DFT results

K5ScO4 [Pmmn], neutral O vacancy, O-rich
functional: DFT-r2SCAN
defect formation energy: 5.5 eV

Na₂ZnI₄ [Pnma], V_Zn× center, Zn-rich limit
functional: r²SCAN+rVV10
defect formation energy: 3.2 eV